Calculated properties

a free-standing (100) film of 6 cation layers cut from polar orthorhombic (Pca21) HfO2, polar axis c, with 1 × (3 O replaced by 2 N) on each face per 25 Å² cell by r2SCAN on r2SCAN+rVV10 geometries (remark: not checked against measurements) → surface energy γ (mean of both faces, relative to the crystal and free NH3 and H2O at 0 K) 5.6 J m-2, relative energy (references: monoclinic P21/c bulk, free NH3 and free H2O, 0 K) 1545.4 meV per cation, parent-crystal ΔE vs. bulk monoclinic (P21/c) 61.7 meV per cation, formation energy from the clean slab per 2 N substituted for 3 O (NH3 consumed, H2O released, negative if exothermic) 6.219 eV, absolute electrostatic potential energy difference between the vacuum regions on either side of the slab 0.01 eV
a free-standing (011) film of 8 cation layers cut from antipolar orthorhombic (Pbca) ZrO2, indexed on a 10.1 × 5.3 × 5.1 Å cell, with 6 H2O taken up on each face per 74 Å² cell by PBEsol on r2SCAN+rVV10 geometries (remark: the same calculation in r2SCAN+rVV10 missed its lab check) → surface energy γ (mean of both faces, relative to the crystal and free H2O at 0 K) -0.2 J m-2, binding energy per adsorbed H2O relative to the pristine film (negative for favorable binding) -1.415 eV
vacuum-separated Hf0.5Zr0.5O2 (011) slab containing 8 cation layers and constructed from the monoclinic structure (space group P21/c), Hf/Zr alternating plane by plane, εxx = εyy = -3%, unpassivated by r2SCAN+rVV10 (remark: not checked against measurements) → surface energy γ (mean of both faces, relative to the equally strained crystal) 1.9 J m-2, excess energy over the strain-free bulk monoclinic polymorph (P21/c) 583.4 meV per cation, excess energy of the equally strained parent bulk over the zero-strain bulk monoclinic polymorph (P21/c) 66.3 meV per cation, absolute electrostatic potential energy difference between the vacuum regions on either side of the slab 0.09 eV
free-standing rutile (P42/mnm) GeO2(100) slab with 6 cation layers, pristine surface by LDA on r2SCAN+rVV10 geometries (remark: not checked against measurements) → surface energy γ (mean of both faces) 1.4 J m-2, E − E_bulk(rutile, P42/mnm) 360.8 meV per cation, absolute electrostatic potential energy difference between the vacuum regions on either side of the slab 0.00 eV
free-standing rutile (P42/mnm) SnO2(110) slab with 4 cation layers, biaxially strained by +2%, no adsorbates by PBEsol on r2SCAN+rVV10 geometries (remark: not checked against measurements) → surface energy γ (mean of both faces, relative to the equally strained crystal) 1.1 J m-2, energy relative to the bulk rutile (P42/mnm) phase without strain 421.8 meV per cation, energy of the equally strained crystal that it was cut from relative to the bulk rutile (P42/mnm) phase without strain 26.6 meV per cation, absolute electrostatic potential energy difference between the vacuum regions on either side of the slab 0.00 eV
a free-standing (101) film of 6 cation layers cut from anatase (I41/amd) TiO2, bare by r2SCAN on r2SCAN+rVV10 geometries (remark: not checked against measurements) → surface energy γ (mean of both faces) 0.7 J m-2, absolute electrostatic potential energy difference between the vacuum regions on either side of the slab 0.02 eV
CuAl (C2/m), (110) slab, outer planes as cut: Al/Cu/Cu/Cu at depths of 0.0/0.2/0.6/1.0 Å, axes: 12.1 × 4.1 × 6.9 Å by rev-vdW-DF2 (remark: not checked against measurements) → surface energy γ (at mid-range chemical potentials) 1.6 J m-2, surface energy γ (Al-poor limit) 1.6 J m-2, surface energy γ (Al-rich limit) 1.6 J m-2
a free-standing (11-20) film of 10 cation layers cut from wurtzite (P63mc) GaN, with 1 H2O taken up on each face per 29 Å² cell by one-shot HSE06 on r2SCAN+rVV10 orbitals and geometries (remark: the same calculation in r2SCAN+rVV10 missed its lab check) → surface energy γ (mean of both faces, relative to the crystal and free H2O at 0 K) 0.8 J m-2, binding energy per adsorbed H2O relative to the pristine film (negative for favorable binding) -1.937 eV
unsupported (0001) slab of corundum-type α-Al2O3 (space group R-3c) containing 8 cation layers, indexed with a = 4.8 Å, b = 4.8 Å, c = 13.0 Å, coverage of 1 HCl per 20 Å² on each surface by r2SCAN on r2SCAN+rVV10 geometries (remark: not checked against measurements) → surface energy γ (mean of both faces, relative to the crystal and free HCl at 0 K) 0.3 J m-2, energy relative to bulk corundum (α phase, R-3c) and isolated HCl at 0 K 49.8 meV per cation, binding energy per adsorbed HCl relative to the pristine film (negative for favorable binding) -1.941 eV
WAl5 (P6322), (10-11) slab, outer planes as cut: W/Al/W/Al at depths of 0.0/0.3/0.6/0.9 Å by rev-vdW-DF2 (remark: not checked against measurements) → surface energy γ (at mid-range chemical potentials) 2.9 J m-2, surface energy γ (Al-poor limit) 2.8 J m-2, surface energy γ (Al-rich limit) 3.0 J m-2
titanium nitride (TiN) (Fm-3m), (113) slab, unreconstructed stepped surface with N-terminated (111) terraces, edge termination ranked second in stability by PBEsol at midpoint chemical potentials, minimum coordination number 3 (on Ti), N-deficient by 1.3 atoms per period vs. bulk and terraces by r2SCAN+rVV10 on rescaled PBEsol geometries (remark: not checked against measurements; run without spin, though a magnetic state lies lower) → surface energy γ (chemical potentials midway between the pure elements' limits) 3.3 J m-2
a free-standing (10-10) film of 7 cation layers cut from α (corundum, R-3c) Ga2O3, indexed on a 5.0 × 5.0 × 13.4 Å cell, bare by PBEsol on r2SCAN+rVV10 geometries (remark: not checked against measurements) → surface energy γ (mean of both faces) 1.6 J m-2, energy relative to the bulk β (C2/m) phase 497.4 meV per cation, energy of the crystal that it was cut from relative to the bulk β (C2/m) phase 24.7 meV per cation, absolute electrostatic potential energy difference between the vacuum regions on either side of the slab 0.00 eV
substrate-free film of 6 cation layers cut parallel to (10-10) from a wurtzite-type ZnO crystal (P63mc), 2×1 slab model with a 34 Å² cross section, 2 HCl added to each of its two faces by r2SCAN on r2SCAN+rVV10 geometries (remark: not checked against measurements) → surface energy γ (mean of both faces, relative to the crystal and free HCl at 0 K) -0.7 J m-2, energy relative to bulk wurtzite (P63mc) and isolated HCl at 0 K -118.4 meV per cation, binding energy per adsorbed HCl relative to the pristine film (negative for favorable binding) -1.882 eV